Simulation summary

Q: What does r²SCAN give for Mg and Ti on each other's sites in Mg2TiIr5B2 (P4/mbm) (charge: 0)?
A: The total energy change on exchanging the positions of two nearby atoms is 0.16 eV.

Q: What does r²SCAN give for an Ir2 P2 Sr1(101̄1) slab (P3₂21, trigonal) (terminated by P over Ir)?
A: The work function φ is 4.1 eV.

Task: estimate the r2SCAN with HSE06 band edges result for S vacancy in AgMg2GaS4 (I-42m).
Answer: E_ZPL (hole capture, initial charge -1) 3.06 eV, Franck–Condon shift for hole capture at charge -1 0.46 eV, mean phonon energy Eph for capture of a hole by the -1 charge state 31 meV, lower limit of the Huang-Rhys parameter for hole capture at q = -1 15.1, crossing-point barrier for nonradiative multiphonon hole capture by the center in charge state -1 3.63 eV and PL band maximum ħω_max for radiative capture of a VBM hole in charge state -1 2.59 eV

Task: estimate the r²SCAN result for an In4 Pb1 Sr3(010) slab (Cmcm, orthorhombic) (terminated by 2 Sr over 2 In).
Answer: scalar surface stress ½ Tr f (positive if tensile) 0.8 N/m

Task: estimate the r²SCAN result for the (001) surface of CoGe₂ (cobalt digermanide) (Cmce, orthorhombic) (terminated by Ge over 2 Co).
Answer: work function φ 4.5 eV

Q: What does HSE06 give for Sc1 Se3 Si1 (R3̄, rhombohedral)?
A: The calculated Eg (monolayer) is 2.18 eV.

Q: What does HSE06 give for an ordered SnTe₀.₅Se₁.₅(201̄) slab (Pm, monoclinic) (terminated by Se over Sn and Te, from the bulk band edges)?
A: The EA is 5.1 eV.

Q: What does r²SCAN give for a Na3 O11 P3 Th1(001) slab (P1̄, triclinic) (terminated by a half layer of O over Na, from the bulk band edges)?
A: The valence band maximum below the vacuum level is 7.5 eV.

Q: What does r2SCAN+U give for the (100) surface of Mn5O8 (C2/m) (ending in Mn over 4 O)?
A: The scalar surface stress ½ Tr f (positive if tensile) is -2.0 N/m.

Task: estimate the r2SCAN+rVV10 result for the (111) surface of vacancy-ordered double perovskite rubidium hexachloropalladate(IV) (Fm3̄m, cubic) (terminated by RbCl₃ over Pd).
Answer: scalar surface stress ½ Tr f (positive if tensile) 0.1 N/m

Q: What does HSE06 give for Clᵢ diffusion in zinc blende ZnS (1+ charge state) (remark: In earlier runs, with structures that HSE06 relaxed itself, its barrier was 0.89 eV, so r2SCAN's may not suit this or the later methods; this method missed its lab check)?
A: The migration barrier in all three dimensions is 0.73 eV.

Q: What does r²SCAN give for a F1 Ga1 O6 P2(021) slab (C2/c, monoclinic) (terminated by O over PO₂F, from the bulk band edges)?
A: The valence band maximum below the vacuum level is 9.8 eV.